First-principles data

Q: What does r²SCAN give for the Au_Rh defect in orthorhombic RhSi (rhodium silicide) (Pnma) (rich limits from the elemental reference phases or the onset of spontaneous vacancy formation, neglecting secondary compound phases) (remark: not checked against measurements)?
A: The solution energy (Rh-rich, Au from bulk Au) is 1.78 eV and the solution energy (Si-rich, Au from bulk Au) is 0.09 eV.

Task: estimate the RPBE on rescaled r²SCAN geometries result for the bound C–vacancy pair, with the vacancy on the Mo site, in hexagonal MoP (molybdenum phosphide) (P-6m2) (C with 3 P and 1 Mo neighbors, incl. vacancy formation, μ_C from CH4 with H2 released, μ_Mo from pure Mo) (remark: not checked against measurements).
Answer: solution energy (without zero-point energy) 5.64 eV and solution energy (with zero-point energy from r2SCAN) 5.12 eV

Task: estimate the PBEsol on r²SCAN geometries result for the Cd_N defect in hexagonal NbN (niobium nitride) (P-6m2) (rich limits from the elemental reference phases or the onset of spontaneous vacancy formation, neglecting secondary compound phases) (remark: not checked against measurements; a structure wasn't relaxed in its final electronic state).
Answer: solution energy (Nb-rich, Cd from bulk Cd) 9.82 eV and solution energy (N-rich, Cd from bulk Cd) 12.49 eV

Task: estimate the r²SCAN result for an added Mg atom in a-ZrO2 (defect charge +2, E_F at mid-gap, mean over cells (lowest-energy site in each)) (remark: not checked against measurements; a learned potential made the glass).
Answer: solution energy (against bulk Mg) -4.07 eV and solution energy (against a free Mg atom) -5.78 eV

Q: What does r²SCAN give for the bound Cl–vacancy pair, with the vacancy on the Hf site, in cubic HfC (hafnium carbide) (Fm-3m) (Cl at Hf vacancy, 5 Hf and 5 C neighbours, host C displaced off lattice sites, vacancy formation included, Cl from HCl releasing H2, elemental Hf reference) (remark: not checked against measurements)?
A: The solution energy (without zero-point energy) is 7.95 eV and the solution energy (with zero-point energy) is 7.96 eV.

Task: estimate the r²SCAN result for the bound S–vacancy pair, with the vacancy on the Nb site, in tetragonal NbAl3 (niobium trialuminide) (I4/mmm) (relative to the defect-free crystal, S adjacent to 8 Al, H2S as S source and H2 as by-product, pure Nb as reservoir for the removed Nb) (remark: not checked against measurements).
Answer: solution energy (without zero-point energy) 2.68 eV and solution energy (with zero-point energy) 2.59 eV

Q: What does r²SCAN on r²SCAN+rVV10 geometries give for one HCl molecule in amorphous-phase TiSi2O6 (most stable site in a single supercell, center 2.75 Å from the nearest unperturbed host atom, shortest guest–host distance d(H–O) = 1.65 Å) (remark: not checked against measurements; a learned potential made the glass; bonds of the glass change; for the intact gas, which may also react with the glass)?
A: The solution energy (from the free gas, negative if bound) is -0.25 eV.

Task: estimate the PBEsol on r²SCAN geometries result for the Ni_Ta defect in tetragonal Ta4N3 (I4/mmm) (B1-derived structure with ordered vacancies, energetically preferred inequivalent site) (remark: not checked against measurements).
Answer: solution energy (against bulk Ni and bulk Ta) 1.78 eV

Task: estimate the PBEsol on r²SCAN geometries result for the Pt_i defect in tetragonal TaTiN2 (I41/amd) (alloy with ordered site occupancies) (remark: not checked against measurements; it pushes an atom of N off its site).
Answer: solution energy (against bulk Pt) 9.54 eV

Task: estimate the RPBE on r²SCAN geometries result for the Co_Ir defect in tetragonal IrO2 (iridium oxide) (P42/mnm) (rich limits from the elemental reference phases or the onset of spontaneous vacancy formation, neglecting secondary compound phases) (remark: not checked against measurements).
Answer: solution energy (Ir-rich, Co from bulk Co) -0.56 eV and solution energy (O-rich, Co from bulk Co) -2.39 eV

Q: What does RPBE on r²SCAN geometries give for Pt on B's site in TiB2 (P6/mmm) (rich limits set by the pure elements or spontaneous vacancies, ignoring other compounds) (remark: not checked against measurements; may not be converged with the cell's size)?
A: The solution energy (Ti-rich, Pt from bulk Pt) is 3.78 eV and the solution energy (B-rich, Pt from bulk Pt) is 5.33 eV.

Q: What does DD-PBE0 on r²SCAN geometries give for an added Ti atom in a-In2O3 (defect charge +4, E_F at mid-gap, mean over cells (lowest-energy site in each)) (remark: not checked against measurements; a learned potential made the glass)?
A: The solution energy (against a free Ti atom) is -14.77 eV.

Q: What does PBEsol on rescaled r²SCAN geometries give for interstitial Br in WN (Pm-3m) (most stable site, Br takes a site of N and pushes that atom out, Br next to 3 W and 7 N, host N/W displaced off the lattice sites, Br taken from Br2 gas) (remark: not checked against measurements; the lowest interstitial has a host atom off its site, which may take a high barrier to reach; in the undisturbed crystal it would dissolve less, bind to vacancies much more strongly and perhaps move faster; the small cell strains the interstitial, raising its energy)?
A: The solution energy (without zero-point energy) is 4.86 eV and the solution energy (with zero-point energy from r2SCAN) is 4.89 eV.

Task: estimate the optB86b-vdW on r²SCAN geometries result for the Ga_C defect in hexagonal WC (tungsten carbide) (P-6m2) (remark: not checked against measurements).
Answer: solution energy (against bulk Ga and diamond) 5.82 eV

Q: What does r²SCAN give for the Bi_Rh defect in cubic RhAl (rhodium aluminide) (Pm-3m) (rich limits from the elemental reference phases or the onset of spontaneous vacancy formation, neglecting secondary compound phases) (remark: not checked against measurements; may not be converged with the cell's size)?
A: The solution energy (Rh-rich, Bi from bulk Bi) is 6.65 eV and the solution energy (Al-rich, Bi from bulk Bi) is 4.87 eV.

Q: What does r²SCAN give for the H_i defect in tetragonal MoSi2 (molybdenum disilicide) (I4/mmm) (energetically preferred site, H with 2 Si and 2 Mo neighbors, referenced to H2 gas) (remark: not checked against measurements)?
A: The solution energy (without zero-point energy) is 1.23 eV and the solution energy (with zero-point energy) is 1.31 eV.

Task: estimate the HSE06 on r²SCAN geometries result for an added Mo atom in a-Al3O3N (defect charge +4, E_F at mid-gap, mean over cells (lowest-energy site in each)) (remark: not checked against measurements; a learned potential made the glass; the glass settled further in some cells).
Answer: solution energy (against a free Mo atom) -1.13 eV

Task: estimate the PBEsol on r²SCAN geometries result for Ir on C's site in MoC (P-6m2) (rich limits set by the pure elements or spontaneous vacancies, ignoring other compounds) (remark: not checked against measurements; may not be converged with the cell's size).
Answer: solution energy (Mo-rich, Ir from bulk Ir) 6.57 eV and solution energy (C-rich, Ir from bulk Ir) 7.01 eV

Q: What does RPBE on r²SCAN geometries give for Bi on Zr's site in ZrSi2 (Cmcm) (rich limits set by the pure elements or spontaneous vacancies, ignoring other compounds) (remark: not checked against measurements)?
A: The solution energy (Zr-rich, Bi from bulk Bi) is 5.22 eV and the solution energy (Si-rich, Bi from bulk Bi) is 3.56 eV.

Task: estimate the rev-vdW-DF2 on r²SCAN+rVV10 geometries result for one H2 molecule in amorphous-phase GeSe2 (most stable site in a single supercell, center 3.45 Å from the nearest unperturbed host atom, shortest guest–host distance d(H–Se) = 3.25 Å) (remark: not checked against measurements; a learned potential made the glass).
Answer: solution energy (from the free gas, negative if bound) -0.13 eV

Q: What does r²SCAN+rVV10 on r²SCAN geometries give for an interstitial Fe atom in organosilicate glass (SiCOH) with a single methyl group per Si (defect charge -1, E_F at mid-gap, mean over cells (lowest-energy site in each)) (remark: not checked against measurements; the glass is a bond-switching model)?
A: The solution energy (against bulk Fe) is 5.29 eV and the solution energy (against a free Fe atom) is 0.41 eV.

Q: What does r²SCAN give for Bi on N's site in HfN (Fm-3m) (remark: not checked against measurements)?
A: The solution energy (against bulk Bi and N2) is 12.46 eV.

Task: estimate the optB86b-vdW on r²SCAN geometries result for the Fe_Zr defect in cubic ZrN (zirconium nitride) (Fm-3m) (rich limits from the elemental reference phases or the onset of spontaneous vacancy formation, neglecting secondary compound phases) (remark: not checked against measurements).
Answer: solution energy (Zr-rich, Fe from bulk Fe) 3.55 eV and solution energy (N-rich, Fe from bulk Fe) 0.73 eV

Q: What does r²SCAN give for the Au_Si defect in orthorhombic IrSi (iridium monosilicide) (Pnma) (rich limits from the elemental reference phases or the onset of spontaneous vacancy formation, neglecting secondary compound phases) (remark: not checked against measurements)?
A: The solution energy (Ir-rich, Au from bulk Au) is 1.98 eV and the solution energy (Si-rich, Au from bulk Au) is 3.44 eV.

Task: estimate the RPBE on rescaled r²SCAN geometries result for the He_i defect in cubic AuAl2 (purple plague) (Fm-3m) (most favorable site, He coordination: 8 Al + 6 Au, reference state: He(g)) (remark: not checked against measurements).
Answer: solution energy (without zero-point energy) 1.14 eV and solution energy (with zero-point energy from r2SCAN) 1.23 eV

Task: estimate the r²SCAN result for the Y_Si defect in cubic NiSi2 (nickel disilicide) (Fm-3m) (rich limits from the elemental reference phases or the onset of spontaneous vacancy formation, neglecting secondary compound phases) (remark: not checked against measurements).
Answer: solution energy (Ni-rich, Y from bulk Y) 0.83 eV and solution energy (Si-rich, Y from bulk Y) 1.00 eV

Q: What does RPBE on r²SCAN geometries give for an added Ge atom in a-Ta40W35Si25 (relaxation started from the biggest holes in the network, averaged over sites) (remark: not checked against measurements; a learned potential made the glass; an estimate, as the glass settled further at some sites; the glass settled further at some sites)?
A: The solution energy (against bulk Ge) is 0.83 eV.

Task: estimate the r²SCAN result for an extra Mo atom in amorphous sp²-bonded BN (charge +1, Fermi level at mid-gap, mean over cells' lowest sites) (remark: not checked against measurements; the glass is a bond-switching model; the glass settled further in some cells).
Answer: solution energy (against bulk Mo) 2.63 eV and solution energy (against a free Mo atom) -2.99 eV

Task: estimate the PBEsol on r²SCAN geometries result for the Re_Ta defect in hexagonal TaN (tantalum nitride) (P-6m2) (rich limits from the elemental reference phases or the onset of spontaneous vacancy formation, neglecting secondary compound phases) (remark: not checked against measurements).
Answer: solution energy (Ta-rich, Re from bulk Re) 3.18 eV and solution energy (N-rich, Re from bulk Re) 0.51 eV

Q: What does r²SCAN give for interstitial Li in Ta (Im-3m) (remark: not checked against measurements)?
A: The solution energy (against bulk Li) is 3.98 eV.

Q: What does PBEsol on r²SCAN geometries give for the Zr_Ta defect in hexagonal TaSi2 (tantalum disilicide) (P6222) (remark: not checked against measurements)?
A: The solution energy (against bulk Zr and bulk Ta) is -0.20 eV.

Task: estimate the PBEsol on r²SCAN geometries result for the Li_Ru defect in tetragonal Al3Ru2 (I4/mmm) (rich limits from the elemental reference phases or the onset of spontaneous vacancy formation, neglecting secondary compound phases) (remark: not checked against measurements).
Answer: solution energy (Ru-rich, Li from bulk Li) 1.38 eV and solution energy (Al-rich, Li from bulk Li) -0.29 eV